Simulation summary

formula, space group, system, theory, result
ScNb4B6P2, P-6m2, -, r2SCAN meta-GGA, average volume per atom 11.3 Å³/atom
titanium niobium nitride (Ti4NbN4), "I4/m, No. 87", -, r2SCAN meta-GGA, density 5.89 g/cm³; cohesive energy of the solid 6.63 eV/atom; N(EF) 0.433 per eV per atom
L10 CoNi, P4/mmm, -, r2SCAN meta-GGA, ΔHf -0.01 eV/atom
Na3Li2SrNbNiAs4, "P1, No. 1", -, r²SCAN+rVV10, ΔHf -0.74 eV/atom
magnesium hafnium tantalum nitride (Mg5HfTa2N8), "P-1, No. 2", -, HSEsol, ΔHf -1.36 eV/atom
copper gallium sulfide (Cu3GaS4), "P2221, No. 17", (021)-oriented surface, r2SCAN meta-GGA, E_surf 0.57 J m⁻²
Ta9Ir8AuIn2Sn7, "I-4m2, No. 119", -, r2SCAN meta-GGA, density 13.65 g/cm³; ΔE vs. competing phases 52 meV atom⁻¹; cohesive energy of the solid 6.44 eV/atom
La-Ir compound La5Ir3, "I-4, No. 82", -, "r²SCAN, from the Fermi surface", directionally averaged Drude plasma energy 0.92 eV
barium nickel fluoride (BaNiF6), "R-3m, No. 166", wavelength: 193, HSE06 hybrid DFT, refractive index n at 193 nm from the HSE06 band structure 2.07; double refraction at 193 nm calculated from HSE06 hybrid-functional bands 0.200
perovskite MnVO3, "Pnma, No. 62", -, "HSE06, on the structure from r²SCAN+U", electronic dielectric constant 6.69
vanadium osmium copper germanide (V3Os5CuGe), "R3m, No. 160", -, r2SCAN meta-GGA, shear elastic modulus 130 GPa; Young's modulus 342 GPa
AsSe, "Cmcm, No. 63", -, r2SCAN meta-GGA, "spectral bandwidth of optical hyperbolicity 1.01 eV; chroma C* 8; color coordinate L* 89; a* value 4; b* color value (+ yellow, − blue) 6; minimum plasma energy over polarizations 5.31 eV"